Calculated properties

Formula, Symmetry, Case, Theory, Remark, Result
Ge, Fd-3m, "perfect 60° dislocation, Burgers vector 1/2⟨110⟩, line along ⟨110⟩, glide plane (111), core structure: glide set, with a 5/7 ring and its core atoms paired along the line, dipole array with cores 20 Å apart", DFT-r2SCAN, "not checked against measurements; the cell has little or no gap, so it may not be converged", θ_min (dislocation core) 92 °; max. bond angle in the core region 139 °
the gas-phase dissociation SnH3(SiMe3) → SnH3 + SiMe3, -, -, r²SCAN-D4//ωB97X-D3(BJ), not checked against measurements, bond cleavage energy at 0 K 2.74 eV
the gas-phase dissociative ionization e⁻ + B(NMe2) → B + NMe2⁺ + 2 e⁻, -, -, ωB97M-V//ωB97X-D3(BJ), "not checked against measurements; a ground state's spin is unsure; the ion is taken intact, though it has a lower isomer", thermodynamic threshold (T = 0 K) 14.07 eV
the gas-phase reaction Hf(N(CH3)2)3Cp + HOSiH2OSiH2OH → Hf(OSiH2OSiH2OH)(N(CH3)2)2Cp + HN(CH3)2, -, second reactant: a molecular model of a pair of neighbouring silanols; surface modeled: silica, transition-state theory with Eckart tunneling on ωB97M-V//ωB97X-D3(BJ), "not checked against measurements; a proton relay through the neighboring OH wasn't searched, and can be far lower; overstated, as the saddle lies below the reactants", log10 of the ratio of reaction rate to collision rate at 100 °C in the high-pressure limit -2.2; log10 of the ratio of reaction rate to collision rate at 200 °C in the high-pressure limit -3.6; log10 of the ratio of reaction rate to collision rate at 300 °C in the high-pressure limit -4.6; log10 of the ratio of reaction rate to collision rate at 400 °C in the high-pressure limit -5.2
the gas-phase dissociative electron attachment e⁻ + TaCl2(OMe) → TaCl(OMe)⁻ + Cl, -, -, ωB97M-V//ωB97X-D3(BJ), not checked against measurements; spin-contaminated; a ground state's spin is unsure, thermodynamic threshold (T = 0 K) 3.86 eV
gas-phase reaction Al(OMe)3 + H2O → Al(OH)(OMe)2 + MeOH, -, -, transition-state theory on PBE0-D3(BJ), not checked against measurements; the saddle lies below the separated products; the reactants first form a complex; the barrier from the reactants' complex may be much higher; at the collision or kT/h limit, log10 of the pseudo-first-order rate constant in s⁻¹ at 100 Pa of co-reactant and 400 °C 6.9
clean anatase TiO₂(101) surface, -, "etch step COF2(g) → COF (on 1 O and 1 Ti) + F (on 1 Ti) (COF2 breaking its C-F bond), in-plane cell area of 1.16 nm²", r²SCAN+rVV10, the saddle covers only a later part of the step, change in zero-point energy from the adsorbed reactant to the transition state -0.02 eV; transition-state ZPVE relative to that of the separated reactants 0.02 eV
β-trisilicon tetranitride, -, "Oᵢ-V(Si) associate, charge +3, spin 1/2, about C1 symmetry, nucleus: N with 1 O at 1.41 Å and 2 Si at 1.72 to 1.74 Å, 2.26 Å from the atom with the most spin", PBEsol on HSE06 geometries, -, a_iso(¹⁴N) 6.33 MHz; ¹⁴N anisotropic hyperfine constant b (A∥ = a + 2b) 1.22 MHz; ¹⁴N nuclear quadrupole coupling constant 7.38 MHz; site spin magnetisation (Voronoi-cell integration) 0.016 electrons